CHC(O)CHCCHC* → CCHCCHCO* + CH* on Ru(0001) by harmonic transition-state theory on rev-vdW-DF2 (remark: this method missed its lab check on barriers) -> log10 of the forward rate constant in s⁻¹ (200 °C) 11.1, log10 of the forward rate constant in s⁻¹ (300 °C) 11.6, log10 of the forward rate constant in s⁻¹ (400 °C) 11.9, log10 of the backward rate constant in s⁻¹ (300 °C, per site at unit coverages) 3.7
cyclo[C(CHCH)CCCHCHCH](ads) + O(ads) → cyclo[C(CHC)CCCHCHCH](ads) + OH(ads) on Mo(321) by harmonic transition-state theory on RPBE//rev-vdW-DF2 -> log10 of the forward rate constant in s⁻¹ (200 °C, per site at unit coverages) 2.3, log10 of the forward rate constant in s⁻¹ (300 °C, per site at unit coverages) 4.2, log10 of the forward rate constant in s⁻¹ (400 °C, per site at unit coverages) 5.5, log10 of the backward rate constant in s⁻¹ (300 °C, per site at unit coverages) 5.0